Computed values

formula & space group & system & functional & result \\
\hline
CoNi2 & No. 194 & (0001) facet, slab: large & BEEF-vdW, on RPBE's structures & adsorption energy of O by BEEF-vdW 0.34 eV \\
tribasic lead sulfate (H2O8Pb4S) & - & - & HSE & calculated least direct gap 4.04 eV; calculated band gap with spin-orbit coupling 3.60 eV \\